Q: What does PBEsol give for AgVF6 (C2/m)?
A: The energy of formation is -2.32 eV/atom.

Task: estimate the MS-B86bl result for tetragonal Y5InSe4(100) surface (I4/m, #87) (9.2 Å film).
Answer: work function 2.79 eV

Q: What does r2SCAN give for trigonal CaZn2Bi2 (P-3m1, #164)?
A: The volume is 27.4 Å³/atom.

Task: estimate the r2SCAN result for a neutral missing lanthanum atom (site 3 of 3) in monoclinic La5Ir2O12 (C2/m, #12) (38-atom cell, from the pure elements) (remark: doubtful).
Answer: defect formation energy 11.34 eV

Q: What does LDA give for oxygen-site fluorine (site 2 of 3) in monoclinic RbSO2H (C2/m, #12) (1 in 16)?
A: The net spin moment of the cell is 1 μB and the largest spin moment on one atom is 0.300 μB.

Task: estimate the rev-vdW-DF2 result for a neutral Mg-on-Al antisite in Mg3Y3Pt2Al (P31m) (54-atom cell).
Answer: density of states within about 0.4 eV of the Fermi level 0.694 states/eV per atom

Q: What does N12 give for a neutral interstitial carbon atom in hexagonal YNiP (P63/mmc, #194) (36-atom cell, from the pure elements) (remark: doubtful: it includes the strain energy of another functional's geometry)?
A: The defect formation energy is 2.12 eV.

Task: estimate the r2SCAN+rVV10 result for a neutral missing nickel atom in tetragonal CaNiCuSi2 (I-4m2, #119) (25-atom cell, from the pure elements).
Answer: defect formation energy 1.71 eV

Task: estimate the EAM (force field) result for monoclinic Ta3WMo (C2/m, #12).
Answer: lowest optical phonon at the zone centre (negative if imaginary) 88.95 cm⁻¹

Task: estimate the r2SCAN result for orthorhombic VCr2Pt8(001) surface (Immm, #71) (11.5 Å film).
Answer: surface energy 2.05 J/m2

Q: What does HSE06+D3(BJ) give for a nanosheet of monoclinic HfZrS2Te2 (Cm, #8) (2 layers)?
A: The computed smallest direct gap is 0.730 eV.

Task: estimate the SG4 result for the (110) surface of Au5Ag4Zn4 (I4/m) (21.3 Å film) (remark: doubtful: it includes the strain energy of another functional's geometry).
Answer: surface energy 1.19 J/m2

Q: What does OFR2 give for Pt substituting for Ni (site 1 of 5) in MoNi14Ga (P4/mmm) (1 in 28)?
A: The density of states within about 0.4 eV of the Fermi level is 1.294 states/eV per atom, the spin polarisation near the Fermi level is -35.22 %, the net spin moment of the cell is 8.996 μB and the largest spin moment on one atom is 0.707 μB.

Q: What does BEEF-vdW give for a neutral missing scandium atom (14-fold site) in tetragonal Sc3PdAg2 (P4/mmm, #123) (24-atom cell, from the pure elements) (remark: doubtful: it includes the strain energy of another functional's geometry)?
A: The defect formation energy is 1.60 eV.

Task: estimate the HSE06 result for Ge substituting for As in Ba4As (Pm-3m) (12.5% Ge).
Answer: density of states within about 0.4 eV of the Fermi level 0.863 states/eV per atom

Q: What does optPBE-vdW give for tetragonal ZrPt7Si2(100) surface (I4/mmm, #139) (4.0 Å film)?
A: The work function is 5.16 eV.